Compound; Symmetry; Method; Result
Al2 S2 Se1; No. 109; an optimally tuned hybrid (PBE-based, with a spin-orbit correction); computed optimally tuned hybrid-functional separation between the lowest direct gap and the fundamental gap 0.09 eV
Fe1 La2 O6 Zn1; No. 12; DFT-r2SCAN; net magnetization 0.00 Bohr magnetons per atom